Calculated properties

1. MoC in I4₁md, spin-orbit: if heavy: DFT-r2SCAN r2SCAN resistivity of a square wire of width 8 nm at 300 K, including any spin-orbit correction 44.4 uOhm cm
2. YSc₃B₈ in P6/mmm, spin-orbit: if heavy: DFT-r2SCAN r2SCAN resistivity of a square wire of width 8 nm at 300 K, including any spin-orbit correction 21.6 uOhm cm
3. Sc4GaO in Cmcm: DFT-r2SCAN r2SCAN resistivity of a square wire of width 8 nm at 300 K, including any spin-orbit correction 103.6 uOhm cm, Drude relaxation time at 300 K (r2SCAN, with any spin-orbit correction) 8.9 fs, Ziman resistivity ρ_e-ph at T = 77 K (r²SCAN plus SOC correction, if any) 16.55 uOhm cm, ħω_p (r2SCAN, incl. any SOC correction) 2.36 eV, relative temperature coefficient of the electron-phonon resistivity, d(ln ρ)/dT, at 300 K 0.368 % per K, resistivity along the most resistive direction divided by that along the least resistive (r²SCAN, any spin-orbit correction included) 1.85
4. ScTi₄N₅ in Immm: DFT-r2SCAN r2SCAN resistivity of a square wire of width 8 nm at 300 K, including any spin-orbit correction 26.3 uOhm cm, Drude relaxation time at 300 K (r2SCAN, with any spin-orbit correction) 5.5 fs, Ziman resistivity ρ_e-ph at T = 77 K (r²SCAN plus SOC correction, if any) 1.96 uOhm cm, ħω_p (r2SCAN, incl. any SOC correction) 6.08 eV, temperature coefficient of the phonon-limited resistivity at 300 K (r2SCAN, with any spin-orbit correction) 0.434 % per K, resistivity along the most resistive direction divided by that along the least resistive (r²SCAN, any spin-orbit correction included) 1.34
5. Na4ScAs in P4/nmm, spin-orbit: if heavy: DFT-r2SCAN r2SCAN resistivity of a square wire of width 8 nm at 300 K, including any spin-orbit correction 24.7 uOhm cm
6. YZrPd6 in Fm-3m, spin-orbit: if heavy: DFT-r2SCAN r2SCAN resistivity of a square wire of width 8 nm at 300 K, including any spin-orbit correction 17.1 uOhm cm
7. ZrGeAs in P4/nmm, spin-orbit: if heavy: DFT-r2SCAN r2SCAN resistivity of a square wire of width 8 nm at 300 K, including any spin-orbit correction 31.8 uOhm cm
8. NbGaSi in Cmcm, spin-orbit: if heavy: DFT-r2SCAN r2SCAN resistivity of a square wire of width 8 nm at 300 K, including any spin-orbit correction 27.8 uOhm cm
9. Nb₃Be₂Ge₂ in Immm, spin-orbit: if heavy: DFT-r2SCAN r2SCAN resistivity of a square wire of width 8 nm at 300 K, including any spin-orbit correction 40.7 uOhm cm
10. Ti5InGaC3 in R3m, spin-orbit: if heavy: DFT-r2SCAN r2SCAN resistivity of a square wire of width 8 nm at 300 K, including any spin-orbit correction 20.5 uOhm cm
11. Zr2B2N in R-3m, spin-orbit: if heavy: DFT-r2SCAN r2SCAN resistivity of a square wire of width 8 nm at 300 K, including any spin-orbit correction 28.7 uOhm cm
12. ScBeSi in P4/nmm: DFT-r2SCAN r2SCAN resistivity of a square wire of width 8 nm at 300 K, including any spin-orbit correction 42.5 uOhm cm, Drude relaxation time at 300 K (r2SCAN, with any spin-orbit correction) 9.1 fs, Ziman resistivity ρ_e-ph at T = 77 K (r²SCAN plus SOC correction, if any) 3.21 uOhm cm, ħω_p (r2SCAN, incl. any SOC correction) 4.07 eV, temperature coefficient of the phonon-limited resistivity at 300 K (r2SCAN, with any spin-orbit correction) 0.416 % per K, resistivity along the most resistive direction divided by that along the least resistive (r²SCAN, any spin-orbit correction included) 1.45